formula & symmetry & case & theory & remark & result \\
\hline
HI* → H* + I* step on Si-terminated CoSi₂(111) carrying a preadsorbed iodine density of 7.2 per nm² & - & lateral cell area: 1.12 nm² & harmonic transition-state theory on RPBE//rev-vdW-DF2 & - & 300 °C reverse rate constant per site at unit coverages, log10(k/s⁻¹) 9.3; log10 γ (reaction probability per gas-phase collision with the surface, no blocking by the layer, 300 °C) -5.7 \\
amorphous In-Ga-Zn-O (In:Ga:Zn = 5:1:3) & - & Zn atom (bonded to 4 O; 3.52 Å from the defect) at an O vacancy (charge 0; the missing O was bonded to 3 In and 1 Zn; nearest metals Zn at 1.7 Å, In at 2.0 Å, In at 2.2 Å, In at 2.8 Å and Zn at 3.0 Å) & DFT-r2SCAN & such values missed their lab check; a learned potential made the glass; it may ionize in a larger cell & ⁶⁷Zn quadrupolar coupling constant C_Q 26.9 MHz; ηQ 0.69 \\
α-cristobalite SiO₂(101) at a hydroxyl coverage of 4.9 nm⁻² (one OH per silanol Si) & - & reaction O-Si(OEt)3* + H2O2 → O-Si(OEt)2(OOH)* + EtOH (co-reactant's ligand exchange; following O-H* + Si(OEt)4 → O-Si(OEt)3* + EtOH; the grafted Si is bonded to one O of the surface), lateral cell size 1.63 nm² & HSE06-D3(BJ)//r²SCAN+rVV10 with a CCSD(T) cluster correction & r2SCAN+rVV10 missed its lab check on barriers; a lower path may exist & ΔE‡, largest minimum-to-saddle rise 1.30 eV; transition-state energy relative to the separated reactants 0.67 eV; reverse-direction barrier height, max rise from a minimum to a saddle 1.02 eV; largest energy rise from any state to any later state along the reaction coordinate, including product desorption 1.30 eV \\
interstitial H diffusion along the (112̄1) twin boundary in WC-type TaN & - & - & DFT-PBEsol & not checked against measurements & migration barrier Em, [11̄00] direction 0.77 eV; migration barrier Em, [112̄6̄] direction 0.77 eV; excess migration barrier over bulk for the easiest direction -0.90 eV; migration barrier in the easiest direction minus the bulk's, plus the segregation energy -1.04 eV \\
interstitial F in amorphous Ga-Zn oxide (Ga:Zn = 1:1) & - & at a site where it rests at charge -1 as a fluoride ion, with F bonded to Ga at 1.85 Å, Zn at 2.06 Å, Fermi level at the conduction band minimum, against ½F2 & HISS & a learned potential made the glass; not checked against measurements; one site in one model & E^f (q = -1) -4.08 eV \\
ZnO (P63mc) with B on 1.39% of the Zn sites (5.9×10²⁰ cm⁻³) & - & periodic array of neutral dopants, at the undoped r2SCAN lattice, no spin-orbit coupling & TASK on r²SCAN geometries & the same calculation in HSE06 missed its lab check & electron optical mass parallel to c for the rigid-band host at equal carrier concentration 0.386 m0; free-carrier optical mass for light polarized perpendicular to c (rigid-band host, equal electron concentration) 0.404 m0 \\
gas-phase ion-pair formation e⁻ + Si(NMe2) → Si⁻ + NMe2⁺ (rearranged) + e⁻ & - & - & PBE0-D3(BJ)//ωB97X-D3(BJ) & not checked against measurements & 0 K thermochemical threshold energy 8.31 eV \\
Mo(CH2CHCH2)4 adsorbed on Mo(110) precovered with 11.4 O per nm² & - & 1.75 nm² cell & RPBE//rev-vdW-DF2 & the same calculation in rev-vdW-DF2 missed its lab check on clean surfaces; the layer has a lower arrangement that the search missed & ΔE_ads (negative for stable adsorption) 0.61 eV \\
HfO2 & Pca21 & Mg on Hf's site next to Ta on Hf's site, charge 0, spin 1/2, about C1 symmetry, nucleus: Hf with 7 O at 2.02 to 2.26 Å, 2.24 Å from the atom with the most spin & PBEsol on HSE06 geometries & this charge is never the stable one; the electron may be partly the host's own; the isotropic part lacks core polarization & isotropic hyperfine coupling constant of ¹⁷⁷Hf -12.2 MHz; ¹⁷⁷Hf anisotropic hyperfine parameter b (A∥ = a + 2b) 0.02 MHz \\
AlN & - & zirconium–hydrogen complex (Zr_Al–Hᵢ), charge -1, spin 1/2, about Cs symmetry, nucleus: Zr with 1 H at 1.85 Å and 5 N at 2.09 to 2.81 Å, part of the defect and with the most spin & r²SCAN on HSE06 geometries & not checked against measurements & quadrupolar coupling constant of ⁹¹Zr 62.2 MHz \\
rhombohedral MoS₂ & - & rhodium on the molybdenum site (Rh_Mo) & DD-RSH-CAM & less sure for a partly filled d or f shell; a charge may not be stable & transition level ε(2-/-) measured from the VBM 1.12 eV; transition level ε(2-/-) measured down from the CBM 0.20 eV \\
iPrOH adsorbed on GaN(0001), with NH2 on three in four of the top Ga atoms and NH3 on the rest & - & coverage 0.95 per nm², intact & rev-vdW-DF2//r²SCAN+rVV10 & not checked against measurements; the slab has an unscreened polarization field & binding energy to the surface (negative if bound) -0.44 eV \\
monoclinic Ga₂O₃ & - & lithium on the gallium site (Li_Ga), charge -1, spin 1/2, on the Ga site with 4 O at a mean 1.84 Å, about Cs symmetry, nucleus: Ga with 6 O at 1.93 to 2.10 Å, 2.01 Å from the atom with the most spin, mean of 2 alike & PBEsol on HSE06 geometries & the isotropic part lacks core polarization & isotropic hyperfine parameter a(⁶⁹Ga) -67.7 MHz; ⁶⁹Ga anisotropic hyperfine parameter b (A∥ = a + 2b) -0.73 MHz \\
F on O's site in amorphous In-Ga-Zn oxide (In:Ga:Zn = 10:1:1) & - & at an O site originally bonded to Ga at 1.87 Å, In at 2.19 Å, In at 2.31 Å & DFT-HSE06 & a learned potential made the glass; not checked against measurements; one site in one model & Fermi level, counted upwards from the conduction band minimum, at which the ion takes two electrons and parts into a neutral O vacancy and a distant ion (charge +1) 1.22 eV \\
N on O's site near the interface of amorphous SiO2 on amorphous InGaZnO4 & - & 1.3 Å into the amorphous InGaZnO4 from interface 1, at a site bonded to 1 Ga + 2 In & DFT-r2SCAN & one site in one model; includes a wider rearrangement of the stack; not converged with the cell's size; the same calculation in HSE06 missed its lab check & effective U for charge state +2 0.15 eV; effective U for charge state +1 -0.68 eV \\
amorphous InZnO_x (In/Zn = 1/5) & - & O atom (of a hydroxyl; neighbours Zn at 1.91 Å (which has 4 O), Zn at 1.94 Å (4 O), Zn at 2.13 Å (5 O); H at 0.994 Å; 0.99 Å from the defect) at interstitial H (charge -1; as a hydroxyl; nearest metals Zn at 2.0 Å, Zn at 2.3 Å, Zn at 2.5 Å, Zn at 2.5 Å and Zn at 2.8 Å) & LAK ΔSCF on r²SCAN geometries & a learned potential made the glass; it may ionize in a larger cell; metals trap two of the electrons, and in HSE06 such forms are almost never as stable as charge +1; without the cell's charged background, about 0.2 eV higher per unit of positive charge & O 1s core-level shift (CLS) from the mean O binding energy in the pristine film 1.06 eV \\
HfZrO₄ & #7 & carbon–yttrium complex (C_O–Y_Zr), polar orthorhombic phase, Hf and Zr in alternate (001) planes, charge +2, at a 4-fold site of O, C1 symmetry, atom: the defect's C, with 2 O, 1 Hf and 2 Zr as neighbours & DFT-r2SCAN & - & largest wavenumber from the one-atom partial Hessian (rest of the lattice frozen) 866 cm⁻¹; single-atom vibrational frequency along the axis of intermediate stiffness with all other atoms frozen 824 cm⁻¹; Einstein-oscillator wavenumber ν̃_E for one atom vibrating along its axis of smallest force constant in an otherwise rigid lattice 495 cm⁻¹ \\
clean Al(111) & - & band of the symmetric Mo-C stretch of C bonded to Mo and O (one mode per cell) at the reacting site after the step Mo(CO)6 → Mo(CO)5* + CO*, A_cell = 1.1 nm² & DFT-PBEsol & not checked against measurements; the product may have lower forms & infrared intensity I⊥ (per cell, field perpendicular to the surface plane) 1.1 km/mol \\
amorphous In-Ga-Zn-O (In:Ga:Zn = 1:1:4) & - & O atom (bonded to 1 In, 1 Ga and 2 Zn at 1.89 to 2.14 Å), pristine, quenched model 5 & LAK on r²SCAN geometries & such values missed their lab check; a learned potential made the glass & ¹⁷O NMR quadrupolar coupling parameter C_Q 3.59 MHz \\
Si₂N₂O/Si(001) interface & - & Si dangling bond (backed by three Si, a centre of the Pb family) with added Cl near the interface, 0.9 Å deep in Si, measured from interface 1 & DFT-HSE06 & one site in one model; shallow levels aren't counted; a lower structure may be missing & stable charge q for EV ≤ EF ≤ EC of Si 0.00 e \\
gas-phase H₂O addition to W((CH₃)₃CN)2(N(CH₃)₂)2 forming W((CH₃)₃CNH)((CH₃)₃CN)(N(CH₃)₂)2(OH) & - & - & PW6B95-D3(BJ)//ωB97X-D3(BJ) & not checked against measurements & ΔH_rxn at 298 K -44.8 kJ mol⁻¹ \\
GaP & - & nitrogen–oxygen complex (N_P–O_P), charge 0, Cs symmetry, local vibrational mode: the 5th highest of 5 & DFT-r2SCAN & - & Δω_harm (¹⁶O → ¹⁸O at the defect O) -19.0 cm⁻¹ \\
ZrSe₂-supported SnSSe layer (S-Sn-Se upward) in AbC AcB registry & - & sites labeled bottom to top, uppercase for anions and lowercase for cations, strained to the same lattice parameter & DFT (LDA) & not checked against measurements; rough, as the gap is nearly or fully closed & calculated band gap Eg 0.05 eV \\
interstitial O atom in the vicinity of the a-HfO₂/a-InGaZn₄O₇ interface & - & 0.3 Å into amorphous HfO₂ from interface 2, bonded to 1 O at charge +2 and to 1 Hf + 1 In + 1 Zn at charge -2 & DFT-HSE06 & one site in one model; its depth differs with its charge; this method missed its lab check & isotropic part of the 17O hyperfine tensor at the atom with the largest spin, charge state +1 -49.2 MHz \\
TiN(100) slab, bare before N was replaced by 2 O at 5.6 per nm² & - & recoil ejection of TiO from the surface, one trajectory at a recoil energy of 13.95 eV, collective outward-normal kick to TiO including bridging ligands, 3 Ti-N, 2 Ti-O and 1 O-Ti surface bonds, Ti 1.77 Å below the highest atom, 0.71 nm² cell, 0 K & r²SCAN molecular dynamics & - & largest force drawing TiO back toward the surface 4.96 eV/Å; vertical displacement of TiO at maximum force 1.06 Å; TiO exit angle relative to the normal as it clears the surface 18 degrees; in-plane COM kinetic energy of the outgoing TiO as it escapes the surface 0.25 eV; rovibrational kinetic energy of TiO as it clears the surface 1.11 eV; total kinetic energy of the slab atoms at the moment the TiO comes clear 1.24 eV \\
Al₀.₂₅Ga₀.₇₅N with Si₃N₄ films on its polar faces & - & N atom (bonded to 4 Si at 1.82 to 1.99 Å; 4.8 Å from the defect's centre; 3.6 Å into the amorphous Si3N4 from the interface at the metal face (0001) of Al0.25Ga0.75N) at an N vacancy (charge +3; 1.2 Å into the amorphous Si3N4 from the interface at the metal face (0001) of Al0.25Ga0.75N) in a stack & HSE06 ΔSCF & atoms' shifts narrowly missed their lab check; one small model of the interface; includes this model's interface dipole & N 1s XPS chemical shift relative to the average binding energy inside defect-free Al₀.₂₅Ga₀.₇₅N 2.38 eV \\
transition state of the gas-phase protolysis WH2Cp2 + (CH3)3CNH2 → WH((CH3)3CNH)Cp2 + H2 & - & on the singlet surface & ωB97X-D3(BJ) & - & H–H distance of the bond being formed 1.55 Å; MBO of the forming H–H bond 0.27 \\
V-doped β-Ga₂O₃ (C2/m, 1.67% of Ga sites substituted, 6.3×10²⁰ cm⁻³) & - & neutral dopants periodically arranged on sites with 6-fold oxygen coordination, undoped lattice constants from r2SCAN, SOC omitted & TASK on r²SCAN geometries & not checked against measurements; other states lie between the host-like edges & calculated shift in bandgap energy from the undoped to the doped crystal (host-like band edges) 0.051 eV \\
single Co adatom on the Cu(100) surface alloy with 25 at.% Zn in the outermost layer & - & - & transition-state theory on PBEsol with r²SCAN+rVV10's prefactor & not checked against measurements; the added element's arrangement is assumed; the prefactor is assumed, and may be tenfold off & kex per path, adatom ↔ surface atom (T = 25 °C) 7.9 s⁻¹; kex per path, adatom ↔ surface atom (T = 100 °C) 1800 s⁻¹; kex per path, adatom ↔ surface atom (T = 250 °C) 830000 s⁻¹; kex per path, adatom ↔ surface atom (T = 400 °C) 2.5e+07 s⁻¹ \\
gaseous Sc(OAc)3⁻ & - & doublet, anion of: tris(acetato)scandium & ωB97X-D3(BJ) & the ion is at best metastable & energy of zero-point vibrations 4.145 eV \\
SiC & #186 & interstitial oxygen at the basal 90° Shockley partial with an silicon core, 4H polytype, Burgers vector 1/3⟨1-100⟩, line along ⟨11-20⟩, glide plane (0001), core structure: glide set, with the single-period reconstruction, one defect per 12.3 Å of line & DFT-r2SCAN & not checked against measurements & 0/-2 charge-state transition energy in the bulk crystal, away from the dislocation, referenced to the bulk valence band edge 2.03 eV \\
Mo2C & Pbcn & Hf migration by the vacancy mechanism, on Mo's site, paired with a vacancy of Mo, axes a < c < b & PBEsol on r²SCAN geometries & the same calculation in r2SCAN missed its lab check & extrinsic diffusion activation energy (fixed vacancy concentration) 2.73 eV \\